First-principles data

In the lab, undoped MgSiO3 (enstatite, Pbca) shows a band gap of 8.8 eV (300 K, normal-incidence specular reflectance). Mo substituting for Mg in akimotoite (MgSiO3) (space group R-3) (1 in 8) was studied in DFT (PBEsol), where its calculated width of the largest electronic gap close to EF equals 3.740 eV and its calculated energy gap between occupied and unoccupied states equals 0.000 eV.
the (100) tetragonal CaAuCuGe2 surface (space group I-4m2) (slab thickness = 6.3 Å) was studied in r²SCAN+SOC, where its calculated Eg equals 0.00 eV.
Within r2SCAN meta-GGA, orthorhombic Al7P6As (space group Imm2) is found to have a cell length a of 3.895 Å, a unit-cell edge length b of 27.26 Å and a lattice parameter c of 5.503 Å.
Within r2SCAN meta-GGA, aluminum incorporated on the zinc sublattice (Al_{Zn}) in hexagonal YZnGe (space group P6_3/mmc) (1/12 substitution) is found to have a DOS within ~0.4 eV of EF of 0.242 states/eV per atom.
A neutral gallium antisite on the arsenic site (Ga_{As}) (site 2 of 3) in monoclinic Ga4Al2P3As3 (space group Pm) (pure-element reservoirs, 24-atom supercell) was studied in DFT-LDA (remark: doubtful: it includes the strain energy of another functional's geometry), where its formation energy E_f equals 1.65 eV.
Within vdW-DF2, monoclinic RaMn2O3 (space group C2/m) is found to have a calculated width of the largest electronic gap close to EF of 0.845 eV and a calculated energy gap between occupied and unoccupied states of 0.845 eV.
Vanadium incorporated on the tin sublattice in orthorhombic CdSnPSb (space group I2_12_12_1) (1/8 substitution) was studied in DFT-LDA (remark: doubtful: it includes the strain energy of another functional's geometry), where its energy of substitution equals 0.94 eV.
Within r2SCAN meta-GGA, silver incorporated on the zinc sublattice (Ag_{Zn}) in tetragonal MgZn2Al2 (space group I4/mmm) (1/10 substitution) is found to have an energy of substitution of 0.15 eV.
Within DFT (PBEsol), the (100) surface of Hg2SeTe (space group Pmn21) (4.5 Å film) is found to have an ionization energy of 5.17 eV.
rhombohedral CdHgS2 (space group R-3m) was studied in r²SCAN+D3(BJ), where its calculated direct gap Eg,dir equals 1.268 eV.
TiWAlC (space group P-6m2) was studied in r2SCAN meta-GGA, where its DOS within ~0.4 eV of EF equals 0.479 states/eV per atom.
Within GAM, arsenic incorporated on the germanium sublattice (As_{Ge}) in hexagonal HfPdGe (space group P6_3mc) (1/12 substitution) (remark: doubtful: it relaxed to a cell whose proportions differ from the given one's by over 8%) is found to have a DOS within ~0.4 eV of EF of 0.586 states/eV per atom.
A nanosheet of rhombohedral chromium(III) chloride (space group R-3) (1-layer) was studied in mBEEF, where its ionization energy equals 7.83 eV.
Within r²SCAN+D3(BJ), the (010) monoclinic ZnGePAs surface (space group Cc) (slab thickness = 7.8 Å) is found to have an ionization energy of 5.35 eV.
the (11-20) rhombohedral HgMgTe2 surface (space group R3m) (slab thickness = 6.9 Å) was studied in r2SCAN meta-GGA, where its surface energy per unit area equals 0.29 J/m2.
the (11-20) rhombohedral RhPtCu2 surface (space group R3m) (slab thickness = 6.6 Å) was studied in HSE12, where its calculated Eg equals 0.00 eV.
The (0001) surface of Cr2Mn (space group P-3m1) (12.2 Å film) was studied in r²SCAN+rVV10 (remark: doubtful), where its calculated Eg equals 0.00 eV.
Ni17PtSi6 (space group C2) was studied in HSE06 hybrid DFT, where its DOS within ~0.4 eV of EF equals 0.379 states/eV per atom.
the (11-20) rhombohedral Hf2GaC surface (space group R-3m) (slab thickness = 8.1 Å) was studied in HSE06 hybrid DFT, where its calculated Eg equals 0.00 eV.
A sheet of WMoS3Se (space group Cm) (2 layers) was studied in HSE06+D3(BJ) (remark: doubtful), where its electron affinity equals 4.65 eV.
A neutral missing bismuth atom (v_{Bi}) in rhombohedral LiSc2BiO6 (space group R3) (simulation box of 40 atoms) was studied in DFT (PBEsol) (remark: doubtful), where its calculated width of the largest electronic gap close to EF equals 1.257 eV.
stannite copper cadmium germanium sulfide was studied in DFT-LDA (remark: doubtful: the gap is so narrow that the bands may be inverted), where its me* equals 0.06 mₑ.
Within r2SCAN meta-GGA, Ni2HfSi (space group Pmma) is found to have a heat of formation of -0.60 eV atom⁻¹.
As measured, undoped MnSb2S4 (phase not stated) has a band gap of 1.0 eV (600 to 750 K, thermal gap, electrical conductivity). P substituting for S (site 4 of 4) in MnSb2S4 (space group P-1) (1 in 16) was studied in HSE06 hybrid DFT (remark: not the ground state), where its calculated width of the largest electronic gap close to EF equals 0.624 eV, its calculated energy gap between occupied and unoccupied states equals 0.000 eV, its M_tot per cell equals 19 μB and its maximum spin magnetic moment on a single atom equals 4.476 μB.